Sc + Ta system (two neutral atoms in free space), lowest electronic state found, head-on collision, by centre-of-mass energy
functional: scalar-relativistic ωB97M-V
remark: not checked against measurements
r_min at 300 eV: 0.839 angstrom
r_min at 1000 eV: 0.613 angstrom
r_min at 3000 eV: 0.438 angstrom

m-Hf0.5Zr0.5O2 (-101) slab in vacuum (P21/c, 8 cation layers), Hf and Zr in alternate planes, with 1 HF taken up on each face per 35 Å² cell
functional: r²SCAN+rVV10
remark: not checked against measurements
cation sublattice layer spacing L1–L2 (L1 at the surface, both faces averaged): 1.865 angstrom
cation sublattice layer spacing L2–L3 (L1 at the surface, both faces averaged): 2.042 angstrom
cation sublattice layer spacing L3–L4 (L1 at the surface, both faces averaged): 1.985 angstrom
cation sublattice layer spacing L4–L5 (L1 at the surface, both faces averaged): 1.973 angstrom